## InB3N3As in R3m
r²SCAN+rVV10 results
cell volume per atom: 10 Å³/atom

## LuInGa in P6̄m2
PET-MAD-S 1.6 (machine-learned potential) results
G_H: 21.64 GPa
Hill-averaged Young's modulus: 58.46 GPa
Poisson's ratio (Hill): 0.351
longitudinal sound velocity v_l (polycrystalline): 3.176 km/s
v_t (polycrystal): 1.523 km/s
Debye temperature from elastic constants: 183.8 K

## IrB in P63/mmc
RPA@r²SCAN results
ΔH_f: -0.1 eV/atom

## B₃PAsSb in P3m1
mTASK results
direction-averaged hole mass m_h (harmonic mean): 0.204 mₑ

## ZrVB₄ in P6/mmm, fixed TaVB₄ cell
r²SCAN+SOC results
electronic DOS in a window of about ±0.2 eV centered on the Fermi energy: 0.276 states/eV per atom

## FrCs₂K₃Br₆ in C2/m
PET-MAD-S 1.6 (machine-learned potential) results
ΔH_f: -2.1 eV/atom

## ScCd₂ in P6/mmm, fixed ScZn₂ cell
HSE12s results
remark: without LO-TO splitting
highest optical phonon frequency at Γ: 263 1/cm

## K₂YO₆I in Fm3̄m
SCAN+rVV10 results
ΔH_f: -2.1 eV/atom

## Ba₂Pt₂Zn in Immm
r2SCAN meta-GGA results
density: 9.318 g/cm³
average nearest-neighbor distance ⟨d_NN⟩: 2.912 angstrom
a-axis lattice constant: 4.519 angstrom
unit cell dimension b: 5.870 angstrom
length of lattice vector c: 9.813 angstrom
Pt-site bond length averaged over the 2 nearest neighbours: 2.650 angstrom

## Ga₃PAs₂ in I4̄m2, +1.2% (001) biaxial strain
PET-MAD-S 1.6+D3(BJ) (machine-learned potential) results
E_strained − E_unstrained: 2.160 meV/atom
average of the two in-plane principal stresses (tension taken as positive): 1.320 GPa

## HfSnS4 in P3m1, +4.5% uniaxial strain along [1-100], other dimensions held
rVV10 results
minimum optical phonon frequency ω_min at the Γ point (imaginary modes negative): 19.17 1/cm

## ScGaAl₂N₄ in P3m1, -1% uniaxial strain parallel to [0001]
r2SCAN meta-GGA results
cell volume per atom: 12 Å³/atom